Simulation summary

We ran r2SCAN with spin–orbit coupling on Co3Rh2 (space group C2/m) and found that its Rh orbital moment for magnetization along [1 0 0.11] is 0.060 μB and its Rh orbital moment for magnetization along [0.46 0 1] is 0.065 μB. When In3NpBr7 (space group Cm) is calculated with r2SCAN+rVV10 shifted to the HSE06 gap, the static index of refraction (electronic only) is 2.44, the clamped-ion dielectric permittivity ε(∞) is 5.98, the index of refraction at 589 nm is 2.20, the optical birefringence (λ → ∞) is 0.408, the optical birefringence at 589 nm is 0.342 and the E$_{onset}$ (direct absorption, α = 1/μm) is 1.29 eV. We ran r2SCAN+rVV10 with HSE06 band edges on AgInS$_{2}$ (101) [I-42d]/ZnSnAs$_{2}$ (101) [I-42d], lattice match 2 (remark: this method missed its lab check) and found that its band offset VBM(AgInS$_{2}$) − VBM(ZnSnAs$_{2}$) is -0.64 eV and its band offset CBM(AgInS$_{2}$) − CBM(ZnSnAs$_{2}$) is 0.17 eV. When amorphous GeTeSe (atomic ratio Ge:Te:Se = 49:28:23) is calculated with r2SCAN with HSE06's shift (remark: a learned potential made the glass; this method failed a lab check: Tauc gap, between like materials), the computed Tauc optical gap is 0.542 eV. We ran HSE06 on Cs$_{3}$Ag$_{2}$ScF$_{9}$ (space group P-3m1) and found that its computed electronic band gap is 0.3 eV. When Ba2MgNbO6 (space group Fm-3m) is calculated with r2SCAN, the magnon stiffness is 672 meV Å² and the micromagnetic exchange stiffness is 2.0 pJ/m. When CaMnTeO$_{6}$ (space group P312) is calculated with r2SCAN+U, the root-mean-square displacement of Ca along one axis at 298 K is 0.082 Å, the root-mean-square displacement of Mn along one axis at 298 K is 0.063 Å, the root-mean-square displacement of Te along one axis at 298 K is 0.060 Å and the root-mean-square displacement of O along one axis at 298 K is 0.080 Å. When the 193Ir Mössbauer spectrum of Zr3Ir2PtZn3 (space group P-62m) is calculated with r2SCAN, the Mössbauer quadrupole splitting of iridium is 4.92 mm/s, the V$_{zz}$ at the Ir nucleus is 31.9 ×10²¹ V/m² and the electric field gradient asymmetry η at the iridium nucleus is 0.00. We ran r2SCAN with spin–orbit coupling on Li$_{3}$MnTaO$_{6}$ (space group C2) and found that its magnetocrystalline anisotropy coefficient is 0.017 MJ/m³ and its magnetic anisotropy ΔE is 0.011 meV per magnetic atom. We ran r2SCAN+rVV10 on PtAu2In2Bi2 (space group C2/m) and found that its V$_{zz}$ at the Pt nucleus is -10.4 ×10²¹ V/m², its electric field gradient asymmetry η at the platinum nucleus is 0.53, its V$_{zz}$ at the Au nucleus is -18.9 ×10²¹ V/m², its electric field gradient asymmetry η at the gold nucleus is 0.34, its magnitude of e²qQ/h at the Au site is 250 MHz and its highest nuclear quadrupole resonance frequency of gold is 128 MHz. We ran r2SCAN on NbMn$_{4}$Al (space group F-43m) and found that its Curie–Weiss temperature is -901 K. When a Gd substitutional on Y in hexagonal Y$_{2}$O$_{2}$S (space group P-3m1) is calculated with r2SCAN with HSE06 band edges (remark: 4f levels left out), the (0/1−) charge transition level above the VBM is 4.11 eV and the (0/1−) charge transition level below the CBM is 0.03 eV. When a Nb substitutional on Th in ThOSe (space group P4/nmm) (in the growth that favours it most) is calculated with r2SCAN with HSE06 band edges, the energy of defect formation with the Fermi level at the gap centre is 2.24 eV. When FeRhAl$_{2}$ (space group P4/mmm) is calculated with r2SCAN with spin–orbit coupling, the orbital moment of Fe for c-axis magnetisation is 0.053 μB and the μ$_{orb}$ of Fe (spins ∥ a) is 0.051 μB. When SrCa5 (space group Cm) is calculated with r2SCAN, the (ρλ)_max (worst transport axis) is 126 ×10⁻¹⁶ Ω m² and the transport spin polarisation is -58 %. We ran r2SCAN with spin–orbit coupling on CrICl2 (space group C2/m) and found that its magnetocrystalline anisotropy coefficient is 0.0095 MJ/m³ and its magnetic anisotropy ΔE is 0.0063 meV per magnetic atom.